MFM capacitor of tetragonal (P4mm) KNbO3 (001) with its TiN(001) top and bottom electrodes shorted, 16 cation planes thick, ending in NbO2 below and KO above, rock-salt TiN strained to fit the film, started as one domain, polarized away from the top interface | r2SCAN+rVV10 (remark: not checked against measurements; the electrode is strained by up to 6.0%) | mid-film ε⊥ (vs. bulk clamped to the film's in-plane lattice) -0.1 %
Si(100)-(2×1), with one H on each dimer atom, band of the Si-H stretch of SiH bonded to three Si (3 modes per cell) at the reacting site before the step Si-H* + CoCp2 → Si-C5H5* + CoH(C5H5), 1.2 nm² cell | r2SCAN+rVV10 | mean bond length ⟨r⟩ of the stretching bonds 1.493 Å | longitudinal interatomic force constant (Cartesian IFC) of the bond 16.1 eV/Å²
SiH4 adsorbed on Si-terminated tetragonal MoSi2(112) precovered with 3.6 (Cp) per nm², A = 1.65 nm² | optB88-vdW//rev-vdW-DF2 (remark: the same calculation in rev-vdW-DF2 missed its lab check on clean surfaces; the search may have missed a lower arrangement of the layer; the clean surface's cell may differ in width) | change in adsorbate binding energy from the clean surface (positive = weakened, negative = strengthened) -0.02 eV
θ-Al2O3, V(Al)-Ga(Al), charge -2, spin 1/2, on the Al site with 4 O at a mean 1.77 Å and the Al site with 4 O at a mean 1.77 Å, about C1 symmetry, nucleus: O with 4 Al at 1.80 to 2.07 Å, 2.62 Å from the atom with the most spin | HSE06 | principal component of A(¹⁷O) with the smallest absolute value -0.88 MHz | intermediate-magnitude principal value of the ¹⁷O hyperfine tensor -0.93 MHz | ¹⁷O principal hyperfine coupling constant (largest in magnitude) -18.0 MHz | core contribution to the ¹⁷O Fermi contact term 4.38 MHz
bixbyite In2O3 in Ia-3, Al on In's site next to N on O's site, charge +2, spin 1/2, on the In site with 6 O at a mean 2.19 Å, about C1 symmetry | HSE06 | integrated spin density summed over all Al sites 0.00 electrons | integrated spin density summed over all In sites 0.02 electrons | integrated spin density summed over all N sites 0.71 electrons | integrated spin density summed over all O sites 0.26 electrons
otherwise clean Ge(001)-2×1, reaction Si2H5* → SiH2* + SiH3* (decomposition of an adsorbed fragment; the group's SiH3 moves to a surface Ge atom that is bonded to its site, and its Si atom bonds to a surface Ge atom that is bonded to its site) at neighbouring atoms of two dimers in one row (Ge-Si2H5 and Ge-H), 2.56 nm² cell | r2SCAN+rVV10 | ΔE_ZPE of activation -0.01 eV
NH3(ads) → NH2(ads) + H(ads) on acetylacetonate-covered Ru(10-15) (1.8 ligands/nm²), 1.69 nm² cell, acac: acetylacetonate | harmonic transition-state theory on r2SCAN+rVV10//rev-vdW-DF2 (remark: the same calculation in rev-vdW-DF2 missed its lab check on clean surfaces' barriers) | lg(k_fwd/s⁻¹) at 200 °C 1.8 | lg(k_fwd/s⁻¹) at 300 °C 3.8 | lg(k_fwd/s⁻¹) at 400 °C 5.1 | log10 kb (s⁻¹ per site, unit coverages) at 300 °C -0.7
NbB2 in P6/mmm, Re migration by the vacancy mechanism, on Nb's site, paired with a vacancy of Nb | optB86b-vdW on r2SCAN geometries (remark: not checked against measurements) | vacancy–solute binding energy, positive for attraction 0.17 eV
monoclinic HfO2 in P21/c, Mg on Hf's site next to Nb on Hf's site, charge 0, spin 1/2, about C1 symmetry, nucleus: O with 3 Hf at 2.05 to 2.19 Å, 2.63 Å from the atom with the most spin | DD-PBE0 on HSE06 geometries (remark: this charge is never the stable one; the sign means little, as η is near 1) | nuclear quadrupole coupling constant of ¹⁷O -1.54 MHz
cubic ordered In0.25Al0.75P in P-43m, no. 215, point defect Cu(i), alloy with an ordered atomic arrangement | DD-RSH-CAM | minimum Cu–P interatomic distance in charge state +1 2.35 Å
an interstitial O2 molecule in amorphous Ga-Zn oxide (Ga:Zn = 1:1), mean over sites beside voids | HSE06 (remark: a learned potential made the glass; not checked against measurements; it may sooner change its charge at most sites; a lower hop is often missed; one hop doesn't show how mobile it is) | minimum energy barrier for one O2 hop to another site at charge 0 1.27 eV
Si vacancy near the SiO2/Si0.5Ge0.5(001) interface (Si0.5Ge0.5 strained to Si), 0.9 Å into the Si0.5Ge0.5 from interface 1, at a site bonded to 1 Ge + 2 O + 1 Si | HSE06 (remark: one site in one model) | total spin magnetization in charge state -2 0.00 Bohr magnetons | shortest distance between neighbouring atoms across the vacancy, O-Si, charge state -2 1.68 Å
gas-phase oxidative addition Rh(MeCp) + CH3CH2I → Rh(C2H5)(MeCp)I | ωB97X-D3(BJ) | Hirshfeld atomic charge q(Rh) in the product 0.32 e
gaseous Au(N2), name: (dinitrogen)gold | binary-encounter-Bethe (BEB) theory on G0W0 levels//ωB97X-D3(BJ) (remark: not checked against measurements) | total electron impact ionisation cross-section at 10 eV 0.167 Å² | total electron impact ionisation cross-section at 12 eV 0.779 Å² | total electron impact ionisation cross-section at 15 eV 2.10 Å² | total electron impact ionisation cross-section at 20 eV 4.17 Å² | total electron impact ionisation cross-section at 30 eV 7.09 Å² | total electron impact ionisation cross-section at 50 eV 9.42 Å²
2H-AlN, Li(Al)-C(N), charge 0, spin 1/2, about Cs symmetry, nucleus: N with 1 C at 1.55 Å and 3 Al at 1.87 to 2.04 Å, 1.55 Å from the atom with the most spin | PBEsol on HSE06 geometries (remark: this charge is never the stable one) | isotropic hyperfine parameter A_iso of ¹⁴N -0.28 MHz | axial part b of the ¹⁴N hyperfine interaction (A∥ = a_iso + 2b) 5.15 MHz | ¹⁴N nuclear quadrupole coupling constant 3.46 MHz | Voronoi atomic spin population ρ 0.098 electrons
CH3CH2C at Al-terminated ZrAl3(110) (D0₂₃ phase) | rev-vdW-DF2 | minimum adsorbate–surface C–Al distance 1.92 Å | minimum adsorbate–surface C–Zr distance 2.53 Å | d_max(C-C) within the adsorbate 1.55 Å | max. C-H bond length (adsorbate) 1.11 Å
cubic MgO in Fm-3m, no. 225, Na(Mg)-N(O), charge +1, spin 1/2, about Cs symmetry, nucleus: O with 6 Mg at 2.09 to 2.17 Å, 2.7 Å from the atom with the most spin, mean of 2 alike | PBEsol on HSE06 geometries (remark: this charge is never the stable one; the sign means little, as η is near 1) | nuclear quadrupole coupling constant of ¹⁷O 0.80 MHz
a-In–Ga–Zn–O with cation ratio In:Ga:Zn = 3:2:1, O atom (bonded to 2 In and 1 Ga at 1.89 to 2.10 Å), defect-free, melt-quenched sample 7 | LAK on r2SCAN geometries (remark: such values missed their lab check; a learned potential made the glass) | ¹⁷O QCC (C_Q) 3.38 MHz
aqueous-phase reaction of HF2⁻ with Si(OH)3-SiH2F (Si cluster model) that breaks the Si-Si bond, 3 extra explicit H2O, [etchant] = 1 M, associative pathway | LC-ωPBE-D3(BJ)/SMD//B3LYP-D4 (remark: this method missed its lab check) | product-complex free energy at 25 °C, referenced to the free reactants -102.6 kJ/mol
alpha-quartz SiO2 in P3_221, no. 154, P(Si)-P(Si), total magnetic moment 0 μB for q = +2 and 1 μB for q = +1 | DD-r2SCAN (remark: one charge is never the lowest (negative U); the pair isn't bound at some charges; such values missed their lab check) | vertical excitation energy from the defect level to the CBM, initial charge state +1 8.22 eV | classical (Franck-Condon) emission energy for radiative hole capture at charge +1 2.36 eV
freestanding (101)-oriented tetragonal HfO2 (P42/nmc) thin film with a thickness of 6 cation layers, (hkl) on the 3.6 × 3.6 × 5.2 Å cell, 2 H2O taken up per face, 2 Al replacing Hf plus 1 O vacancy per 45 Å² in-plane cell, dopants in the mid-film layers | r2SCAN+rVV10 (remark: not checked against measurements; sensitive to the arrangement of H; the k-mesh can miss a band edge) | vacuum level minus VBM at the face whose vacuum level was higher before doping 6.04 eV | ionisation energy at the face with the lower vacuum level before doping 6.94 eV | χ at the face whose vacuum level was higher before doping 2.23 eV | electron affinity at the face with the lower vacuum level before doping 3.12 eV | calculated band gap (counting any surface states) 3.81 eV
tetragonal (P4mm) PbTiO3(001) sandwiched between short-circuited Pt(001) electrodes, film of 17 cation planes ending in PbO, fcc Pt taking the film's in-plane lattice, abrupt single-domain model, one complete Ba layer replacing the outermost cations at the top interface, top interface at the head of P | LDA on r2SCAN+rVV10 geometries (remark: the same calculation in HSE06 missed its lab check; carriers spilled into the film in r2SCAN+rVV10, so barriers and fields reflect a pinned band edge, not the interface) | φBn at the interface where P points from the electrode into the film 0.94 eV | electron Schottky barrier height with polarization pointing toward the interface -0.20 eV | hole Schottky barrier height with polarization pointing away from the interface 0.65 eV | hole injection barrier at the electrode to which the polarization points 1.78 eV
orthorhombic ZrPbO3 in Pbam, no. 55, point defect N(O), at the 4f position (2-fold Zr coordination, mean bond length 2.05 Å), growth conditions most favourable to it, chemical potentials -1.03 eV (N) and -2.49 eV (O) vs. the elements | r2SCAN with HSE06 band edges (remark: an unsure finite-size correction; not checked against measurements) | formation energy E_f of the defect with charge +5 for a Fermi level at the top of the valence band -1.80 eV
bare Co(0001), surface Co atom (bonded to 9 Co, and to Cl and Mo of the adsorbate; 0.1 Å above the adsorbate-free surface's top heavy atom; one of 2 alike) beside the adsorbed product of the step MoCl3* → MoCl2* + Cl* (earlier: MoCl5 dissociates at its bond to Cl, then the fragment gives Cl to the face), coverage 1.19 per nm² | PBEsol ΔSCF on r2SCAN+rVV10 geometries (remark: its lab check passed, but had no case like this; its calibration, in a metal, may not carry over; the product may have lower forms; about the mean of a spin-split line) | EB(Co 2p3/2) (EF = 0, calibrated to one experimental line) 778.19 eV